Calculated properties

- gaseous Ni(EtCp)2, name: bis(ethylcyclopentadienyl)nickel: G0W0@ωB97X-D3(BJ)//ωB97X-D3(BJ) (remark: not checked against measurements) vertical ionization energy from occupied level 25 (counted from the HOMO, degenerate levels as one) 14.4 eV, vertical ionization energy from occupied level 26 (counted from the HOMO, degenerate levels as one) 15.4 eV, vertical ionization energy from occupied level 27 (counted from the HOMO, degenerate levels as one) 15.4 eV, vertical ionization energy from occupied level 28 (counted from the HOMO, degenerate levels as one) 16.5 eV, vertical ionization energy from occupied level 29 (counted from the HOMO, degenerate levels as one) 16.6 eV, vertical ionization energy from occupied level 30 (counted from the HOMO, degenerate levels as one) 17.5 eV
- gaseous Co(CO)(NO)(thf), name: carbonyl(nitrosyl)(tetrahydrofuran)cobalt: G0W0@ωB97X-D3(BJ)//ωB97X-D3(BJ) (remark: not checked against measurements; spin-contaminated) vertical ionization energy from occupied level 25 (counted from the HOMO, degenerate levels as one) 16.0 eV, vertical ionization energy from occupied level 26 (counted from the HOMO, degenerate levels as one) 16.1 eV, vertical ionization energy from occupied level 27 (counted from the HOMO, degenerate levels as one) 18.1 eV, vertical ionization energy from occupied level 28 (counted from the HOMO, degenerate levels as one) 18.4 eV, vertical ionization energy from occupied level 29 (counted from the HOMO, degenerate levels as one) 19.5 eV, vertical ionization energy from occupied level 30 (counted from the HOMO, degenerate levels as one) 20.8 eV
- gaseous In(MeCp)Me, name: methyl(methylcyclopentadienyl)indium: G0W0@ωB97X-D3(BJ)//ωB97X-D3(BJ) (remark: not checked against measurements) vertical ionization energy from occupied level 25 (counted from the HOMO, degenerate levels as one) 26.6 eV